First-principles data

[PBE0-D3(BJ)] the gas-phase reaction SiH3(NHMe) → SiH2 + MeNH2: absolute value of the TS imaginary frequency = 1555 1/cm, TS Si-H bond distance (cleaving bond) = 1.621 Å, TS Si-N bond distance (cleaving bond) = 1.867 Å, internuclear distance of the partially formed N-H bond in the activated complex = 1.378 Å
[CCSD(T)//ωB97X-D3(BJ)] gas-phase ion-pair formation e⁻ + InMe2(CF3) → InMe(CF3)⁺ + CH3⁻ + e⁻ (remark: not checked against measurements): thermochemical threshold Eth(0 K) = 9.48 eV
[rev-vdW-DF2] pristine (111) facet of Au, ordered monolayer of the alkyne C20H38 (R-C≡CH → RCC* + ½ H2, R = octadecyl) (remark: not checked against measurements; without the herringbone reconstruction; a small difference, which magnifies errors): differential reaction energy per molecule from 3.92 to 4.58 molecules/nm² (negative = favorable) = -1.5 eV, differential reaction energy per molecule from 4.58 to 5.49 molecules/nm² (negative = favorable) = -1.2 eV
[harmonic transition-state theory on rev-vdW-DF2] splitting of surface-bound Ta(NH)I3 into surface-bound TaI3 and NH on the nitrogen-terminated (10-11) face of the epsilon phase of TaN (remark: this method missed its lab check on barriers; only an estimate, as no saddle converged; a reactant or product has no intact minimum): log10 of the reverse reaction rate per site in s⁻¹ at unit coverages and 300 °C = 4.2
[PBEsol on HSE06 geometries] zincite (ZnO), Se_O center, charge +1, spin 1/2, about C1 symmetry, nucleus: Se with 4 Zn at 2.38 to 2.49 Å, part of the defect and with the most spin: atomic spin population (Voronoi partitioning) = 0.270 electrons
[rev-vdW-DF2 on r2SCAN+rVV10 geometries] Al adatom on a free-standing 1H-MoSe2 monolayer containing a single top-layer Se vacancy (remark: the same calculation in r2SCAN+rVV10 missed its lab check): E_sheet + E_free atom − E_sheet+atom at the most stable site = 2.73 eV, ETS − E_free atom for penetration through the sheet = 0.14 eV, energy of the lowest-energy site referenced to the adatom on the pristine sheet = -1.47 eV, saddle-point energy for permeation through the sheet, relative to an adatom on the pristine sheet = 1.40 eV
[rev-vdW-DF2//r2SCAN+rVV10] bare TiN(100), reaction [C5H4N]* + Ru(tmm)(CO)3 → [C5H4N]Ru(tmm)(CO)2* + CO (Ru(tmm)(CO)3 = tricarbonyl(trimethylenemethane)ruthenium) at a full inhibitor layer of pyridine (bound by pyridine → C5H4N* + ½ H2; 4.5 per nm²), less one molecule per cell,, 1.78 nm² cell (remark: not checked against measurements; from a constrained structure, not a true saddle): ETS relative to the separated reactants = 4.47 eV, activation barrier relative to the adsorbed state = 4.86 eV
[r2SCAN+rVV10 on rescaled r2SCAN geometries] cubic W (space group Pm-3n, cubic), H at a vacancy trap site, the lowest of the inequivalent W sites, vacancies in equilibrium, under 1 bar of H2, if no compound forms (remark: not checked against measurements): log10 of the hydrogen solubility (atoms per host atom) at 100 °C = -49.4, log10 of the hydrogen solubility (atoms per host atom) at 400 °C = -28.6, log10 of the hydrogen solubility (atoms per host atom) at 800 °C = -18.9
[HSE06] Si vacancy near the interface of SiO2 on 4H-SiC(11-20), on the 4H-SiC side, 5.3 Å from interface 2, site with 4 C nearest neighbors (remark: one site in one model; the defect moves or rebonds away from this site; this method missed its lab check): C-13 Fermi-contact coupling constant of the atom with the highest spin density, charge state 0 = 62.1 MHz
[r2SCAN+SOC + Boltzmann transport with a constant mean free path] YRu2Ge2 (space group I4/mmm), r2SCAN structure (remark: not checked against measurements): three-axis-averaged transverse orbital Δρ/ρ(0) at Bℓ = 100 T nm (ℓ the mean free path) = 0.36 %, three-axis-averaged transverse orbital Δρ/ρ(0) at Bℓ = 1000 T nm (ℓ the mean free path) = 15 %, ordinary (orbital) longitudinal magnetoresistance averaged over three axes at a field–mean-free-path product of 100 T nm = 0.11 %, ordinary (orbital) longitudinal magnetoresistance averaged over three axes at a field–mean-free-path product of 1000 T nm = 4.7 %
[a mean-field microkinetic model on r2SCAN+rVV10//rev-vdW-DF2 (worse than guessing on published processes)] thermal ALD of MoSi2 on Si-terminated tetragonal MoSi2(112) from Mo(N(CH3)2)4, then Si2Cl6, then H2, doses: 10 Pa for 2 s then 100 Pa for 10 s then 100 Pa for 10 s, with 5 s purges (remark: this model missed its lab check; growth from the precursor alone may be false; the model has no sink for the precursor's carbon, so any that stays limits growth; unlimited, CVD-like growth from an endless supply of gas, off the film's composition, with solid Mo2C favoured): net per-cycle Mo growth at 300 °C = 18 atoms/nm², net per-cycle Si growth at 300 °C = 0.00 atoms/nm², net per-cycle Mo growth at 400 °C = 1200 atoms/nm², net per-cycle Si growth at 400 °C = 0.023 atoms/nm²
[r2SCAN+rVV10 on rescaled PBEsol geometries] cubic RuAl (space group Pm-3m, cubic), (2 -1 1) face, unreconstructed, vicinal to Al-ended (100), third lowest-energy edge termination in PBEsol at midway chemical potentials, whose least coordinated atom is Ru with 8 neighbours, with 1 fewer Al atom per period than the crystal and its terraces would have (remark: not checked against measurements; run without spin, though a magnetic state lies lower): surface formation energy (chemical potentials midway between the pure elements' limits) = 3.0 J/m²
[ωB97M-V//ωB97X-D3(BJ)] the gas-phase dissociation C2F5CH2OH⁺ → CF3CF2CHOH⁺ + H, parent molecule: 2,2,3,3,3-pentafluoro-1-propanol (remark: not checked against measurements): ΔE_diss(0 K) = 1.29 eV
[ωB97M(2)//PBE0-D3(BJ)] gas-phase reaction In(NH2)2(NMe2) → In(NH2)2 + NMe2 (remark: not checked against measurements): DH_298 (bond dissociation enthalpy) = 245.8 kJ mol⁻¹
[LDA] LaLuO3 crystallized in a perovskite lattice, biaxially strained (001) film, ε = +1%, space group P21/m, pseudo-cubic frame with a ≤ b (remark: not checked against measurements): a-axis lattice constant = 4.146 Å, cell length b = 4.146 Å, unit cell parameter c = 4.075 Å, volume per f.u. = 69.99 Å³, mean octahedron–anion–octahedron bond angle = 142.5 degrees, largest deviation of α, β or γ from 90° = 1.8 degrees
[ωB97X-D3(BJ)] an intermediate of the gas-phase abstraction RhCl3 + CH3 → RhCl2 + CH3Cl, doublet, with both the old and the new bonds: net Hirshfeld charge on the first reactant moiety = -0.17 e, excess of spin-up over spin-down electrons on the first reactant's atoms = 1.00
[r2SCAN+rVV10//rev-vdW-DF2] scission of surface-bound CHNC into surface-bound CH and CN on Mo(111) (remark: the same calculation in rev-vdW-DF2 missed its lab check): activation energy from the adsorbed reactant = 0.63 eV
[r2SCAN-D4//PBE0-D3(BJ)] gas-phase reaction BiF3 + NH3 → BiF2(NH2) + HF (remark: not checked against measurements): reaction enthalpy ΔHr at T = 298 K = 63.6 kJ mol⁻¹
[scalar-relativistic ωB97M-V] single gas-phase pair of neutral Ar and Cs atoms, lowest-energy state found, zero impact parameter, as a function of c.m. collision energy (remark: not checked against measurements): apsis of the collision at 1 eV = 2.645 Å, apsis of the collision at 3 eV = 2.317 Å, apsis of the collision at 10 eV = 1.934 Å, apsis of the collision at 30 eV = 1.567 Å, apsis of the collision at 100 eV = 1.189 Å, apsis of the collision at 300 eV = 0.876 Å
[ωB97X-D3(BJ)] gaseous GeS2⁻, doublet, anion of: germanium disulfide: vibrational wavenumber in the harmonic approximation (mode 1 out of 3, lowest first) = 160 1/cm, vibrational wavenumber in the harmonic approximation (mode 2 out of 3, lowest first) = 454 1/cm, vibrational wavenumber in the harmonic approximation (mode 3 out of 3, lowest first) = 517 1/cm
[r2SCAN + T-matrix and Boltzmann transport] ZB InP, Ta_In center, +2 charge state, 1 × 10²⁰ defects per cm³, excluding phonon scattering by free carriers (remark: this method missed its lab check on dopants that give free carriers; the defect's scattering is probably a little low): phonon thermal conductivity at 300 K with defect-induced force-constant changes but no mass difference = 26.2 W/(m·K)
[LDA] zinc and silicon co-doped zinc blende GaN, 25 at.% Zn and 25 at.% Si on the cation sublattice, fully relaxed, single Ga24Zn12Si12N48 SQS (remark: not checked against measurements): a-axis lattice constant = 4.390 Å
[r2SCAN] hexagonal BN (space group P63mc, hexagonal), deformation-type intrinsic stacking fault (I2) on (0001): planar fault energy = -236 mJ/m², unrelaxed fault energy = -220 mJ/m²
[DD-r2SCAN] alpha-quartz SiO2 (space group P3221, trigonal), As_Si–V_O center, lowest formation energy configuration for each q (remark: not checked against measurements): (0/−1) thermodynamic transition level above the valence band edge = 7.36 eV, pressure dependence of the (0/-1) level above EV, d(ET − EV)/dP = 39 meV/GPa, pressure coefficient of EC − ε(0/-1) = 90 meV/GPa